First-principles data

r2SCAN meta-GGA predicts that crystalline germanium (Fd-3m) doped to 1.4×10²¹ cm⁻³ with substitutional titanium (3.12 atomic percent) (periodic charge-neutral doping, pristine r2SCAN lattice constants) (remark: not checked against measurements) has a computed strain-induced band-gap shift (dopant lattice strain only) of -0.034 eV. r2SCAN meta-GGA gives F-43m GaAs containing 3.4×10²⁰ cm⁻³ of Sn_As defects (1.56% of As sites) (periodic charge-neutral doping, pristine r2SCAN lattice constants) (remark: not checked against measurements) a computed strain-induced band-gap shift (dopant lattice strain only) of -0.034 eV.